First-principles data

Crystal & Symmetry & Theory & Formation enthalpy [eV/atom] \\
\hline
CsBaSn4 & F-43m & DFT-r2SCAN & -0.36 \\
PbBiO$_2$Br & No. 107 & DFT-r2SCAN & -1.33 \\
KBiOF2 & P4/nmm & DFT-r2SCAN & -2.32 \\
Zr3Tc2OsSn3 & P-62m & DFT-r2SCAN & -0.35 \\
RbAgTa$_2$O$_6$ & No. 160 & DFT-r2SCAN & -2.52 \\
TaP & No. 225 & DFT-r2SCAN & -0.48 \\
MgRu$_4$Si$_3$ & No. 123 & DFT-r2SCAN & -0.58 \\
Cd$_2$P$_2$Se$_6$ & No. 148 & r²SCAN+D4 & -0.42 \\